Simulation summary

Within r²SCAN, LaSc2Ag (space group P4/mmm) is found to have an avg. Bader charge (La) of -0.18 e, an avg. Bader charge (Sc) of 1.00 e and an avg. Bader charge (Ag) of -1.83 e.
Within r²SCAN, ZrPdAu4 (space group C2/m) is found to have an avg. Bader charge (Zr) of 1.85 e, an avg. Bader charge (Pd) of -0.18 e and an avg. Bader charge (Au) of -0.42 e.
Sr7Au5 (space group C2/m) was studied in r²SCAN, where its avg. Bader charge (Sr) equals 1.29 e and its avg. Bader charge (Au) equals -1.81 e.
Within r²SCAN, SrBiOsO6 (space group P-31c) is found to have an avg. Bader charge (Sr) of 1.70 e, an avg. Bader charge (Bi) of 2.14 e, an avg. Bader charge (Os) of 2.65 e and an avg. Bader charge (O) of -1.08 e.
Sc2Mg2AuCd3 (space group P-4m2) was studied in r²SCAN, where its avg. Bader charge (Sc) equals 1.47 e, its avg. Bader charge (Mg) equals 1.54 e, its avg. Bader charge (Au) equals -2.16 e and its avg. Bader charge (Cd) equals -1.29 e.
Within r²SCAN, ZrPtCuSi2 (space group I-4m2) is found to have an avg. Bader charge (Zr) of 1.64 e, an avg. Bader charge (Pt) of -1.79 e, an avg. Bader charge (Cu) of -0.02 e and an avg. Bader charge (Si) of 0.09 e.
BaSn2S3 (space group Pm) was studied in r2SCAN+rVV10, where its avg. Bader charge (Ba) equals 1.44 e, its avg. Bader charge (Sn) equals 0.97 e and its avg. Bader charge (S) equals -1.13 e.
HfNbSnB (space group P-3m1) was studied in r²SCAN, where its avg. Bader charge (Hf) equals 1.54 e, its avg. Bader charge (Nb) equals 1.15 e, its avg. Bader charge (Sn) equals -0.78 e and its avg. Bader charge (B) equals -1.91 e.
Within r²SCAN, LaZnIn2 (space group Cmcm) is found to have an avg. Bader charge (La) of 1.39 e, an avg. Bader charge (Zn) of -0.42 e and an avg. Bader charge (In) of -0.48 e.
Within r²SCAN, LaMg9Al2 (space group I41/amd) is found to have an avg. Bader charge (La) of 1.18 e and an avg. Bader charge (Al) of -4.08 e.
Y4GeSe3 (space group I4/mmm) was studied in r²SCAN, where its avg. Bader charge (Y) equals 1.73 e, its avg. Bader charge (Ge) equals -2.16 e and its avg. Bader charge (Se) equals -1.59 e.
NbCo4Cu (space group F-43m) was studied in r²SCAN, where its avg. Bader charge (Nb) equals 1.21 e, its avg. Bader charge (Co) equals -0.28 e and its avg. Bader charge (Cu) equals -0.11 e.
Within r2SCAN+rVV10, Na2SrI2Br2 (space group C2/m) is found to have an avg. Bader charge (Na) of 0.87 e, an avg. Bader charge (Sr) of 1.58 e, an avg. Bader charge (I) of -0.81 e and an avg. Bader charge (Br) of -0.84 e.
Within r²SCAN, Hf3Zn2Al3 (space group Cmcm) is found to have an avg. Bader charge (Hf) of 1.21 e, an avg. Bader charge (Zn) of -1.93 e and an avg. Bader charge (Al) of 0.08 e.
Within r2SCAN+rVV10, Cd4MnTe5 (space group I-4) is found to have an avg. Bader charge (Cd) of 0.61 e, an avg. Bader charge (Mn) of 0.98 e and an avg. Bader charge (Te) of -0.68 e.
Within r2SCAN+rVV10, SrSAt (space group C2/m) is found to have an avg. Bader charge (Sr) of 1.53 e, an avg. Bader charge (S) of -0.83 e and an avg. Bader charge (At) of -0.70 e.